Simulation summary

the aqueous Si(OH)F2-OSiH3 + F⁻ reaction (Si–O cleavage, SiO2 cluster model) (2 additional explicit H₂O, etchant at 1 mol L⁻¹, associative reaction path) was studied in LC-ωPBE-D3(BJ)/SMD//B3LYP-D4 (remark: this method missed its lab check; the change with temperature is unreliable), where its log10 of the Eyring rate per bond in s⁻¹ (80 °C, 1 mol/L of etchant) equals 2.2.
Within rev-vdW-DF2 on r²SCAN+rVV10 geometries, one Na atom on a free-standing 1H-MoSe2 sheet with an isolated Mo vacancy (remark: the same calculation in r2SCAN+rVV10 missed its lab check) is found to have a binding energy (at its deepest site, against the free atom, positive if bound) of 2.40 eV, an energy relative to the free atom (at the transition state for passing through) of -1.41 eV, an energy relative to an adatom on the pristine sheet (at its deepest site) of -1.53 eV and an energy relative to an adatom on the pristine sheet (at the transition state for passing through) of -0.54 eV.
An O atom (bonded to 3 Si at 1.77 to 1.80 Å; 0.2 Å from the defect's centre; 3.6 Å into the amorphous Si4O5N2 from the interface) at an N vacancy (charge +1; 3.7 Å into the amorphous Si4O5N2 from the interface) in a stack of Si4O5N2 layer on the (001) surface of silicon was studied in PBEsol ΔSCF on HSE06 geometries (remark: atoms' shifts narrowly missed their lab check; one small model of the interface; atoms move off their sites), where its core-level O 1s binding-energy shift (relative to the same atom without the defect) equals 3.10 eV, its initial-state part of the O 1s shift (relative to the same atom without the defect) equals 3.45 eV and its final-state (screening) part of the O 1s shift (relative to the same atom without the defect) equals -0.35 eV.
Within r²SCAN+rVV10, RuCp2 adsorbed on bare GaN(10-10) (coverage 1.01 × 10¹⁴ cm⁻², molecular state) (remark: partly dissociated, with a bond stretched by over 18%) is found to have a net Bader charge on the adsorbate of 0.22 e and a vacuum level shift on adsorption of -1.02 eV.
a short-circuited Pd(111)/wurtzite GaN(0001)/Pd(111) capacitor (MFM stack with abrupt interfaces, single-domain FE of 8 cation layers, FCC palladium strained to the FE lattice, first layer at the contact with P directed away from the metal) was studied in r²SCAN+rVV10 (remark: not checked against measurements), where its density of states at the Fermi level in cation plane 1 equals 0.039 per eV per cation, its density of states at the Fermi level in cation plane 2 equals 0.0060 per eV per cation, its density of states at the Fermi level in cation plane 3 equals 0.0011 per eV per cation, its density of states at the Fermi level in cation plane 4 equals 0.00029 per eV per cation, its density of states at the Fermi level in cation plane 5 equals 0.00059 per eV per cation and its density of states at the Fermi level in cation plane 6 equals 0.0030 per eV per cation.
Within HSE06 (partly with r²SCAN force constants) + T-matrix and Boltzmann transport, beryllium on the hafnium site (Be_Hf) in monoclinic hafnium oxide (P21/c) (BTE-RTA, T = 300 K, n_def = 1 × 10^20 cm^-3, charge q = -2, Be relaxed into a vacancy–Be_i-like complex, phonon–electron scattering omitted) (remark: the same calculation in r2SCAN missed its lab check on dopants that give free carriers; the defect's scattering is probably a little low; the host's anharmonic force constants fit less well than usual) is found to have a phonon frequency (below which 50% of the heat is carried) of 2.1 THz and a phonon mean free path (below which 50% of the heat is carried) of 30 nm.
the CH2ClCHCl + H⁻ channel of DEA to gaseous CH2ClCH2Cl (parent molecule: 1,2-dichloroethane) was studied in PBE0-D3(BJ)//ωB97X-D3(BJ) (remark: not checked against measurements), where its thermochemical threshold energy at 0 K equals 3.35 eV.
gaseous ReI2 (name: rhenium diiodide) was studied in ωB97M-V without VV10//ωB97X-D3(BJ) (remark: not checked against measurements), where its mean static electronic polarizability equals 17.4 Å³.
Within LC-ωPBE-D3(BJ)/SMD//B3LYP-D4, aqueous Ge–N bond cleavage by HF and H3O⁺ in the Ge(OH)3-NH2 cluster model of an oxidized germanium nitride surface (associative reaction path, 1 M etchant as a preformed complex, 3 added explicit waters) (remark: this method missed its lab check) is found to have a Gibbs energy of the reactant complex relative to the separated reactants (25 °C) of -12.4 kJ/mol, a Gibbs energy of the intermediate relative to the separated reactants (adduct, 25 °C) of -54.9 kJ/mol, a Gibbs energy of the second transition state relative to the separated reactants (Ge-N breaks, 25 °C) of 3.4 kJ/mol and a Gibbs energy of the product complex relative to the separated reactants (25 °C) of -65.8 kJ/mol.
Mo(CO)6 adsorbed on bare θ-TaN(0001), ending in Ta (coverage 1.12 per nm², intact) was studied in r²SCAN+rVV10 (remark: the program warned about an electronic state; partly dissociated, with a bond stretched by over 18%; the surface is metastable, as it has a lower form; at best metastable, as a reacted form is lower in r2SCAN+rVV10), where its deformation energy of the surface equals 1.00 eV, its deformation energy of the adsorbate equals 12.74 eV, its interaction energy of the deformed adsorbate and surface equals -22.09 eV and its nonlocal dispersion term of the adsorption energy equals -1.19 eV.
Within r²SCAN-D4//ωB97X-D3(BJ), the gas-phase dissociation AlH3(thf) → AlH2(thf) + H (thf: tetrahydrofuran) (remark: not checked against measurements) is found to have a bond dissociation energy at 0 K of 3.52 eV.
the reaction Ti(CH3)Cl3(g) + 7/4 Si2H6(g) → TiSi2(s) + 3/2 SiCl2(g) + 19/4 H2(g) + CH4(g) was studied in ωB97M-V with measured sublimation enthalpies and rev-vdW-DF2's formation energy of the solid (remark: this method missed its lab check), where its reaction enthalpy at 298 K equals -0.45 eV.